Computed values

r2SCAN meta-GGA run on Ga2NiMn (P4/mmm) finished: C11 = 169 GPa, C12 = 80.6 GPa, C13 = 112 GPa, C33 = 155 GPa, C44 = 88.0 GPa, C66 = 77.0 GPa
r2SCAN meta-GGA run on SnPd2 (Pnma) finished: C44 = 13.3 GPa, C55 = 22.5 GPa, C66 = 10.3 GPa
r2SCAN meta-GGA run on KLiZnO2 (C2/m) finished: C11 = 133 GPa, C12 = 37.6 GPa, C13 = 40.8 GPa, C22 = 151 GPa, C23 = 34.9 GPa, C33 = 106 GPa
r2SCAN meta-GGA run on LaMo6S8 (R-3) finished: C15 = 0.3 GPa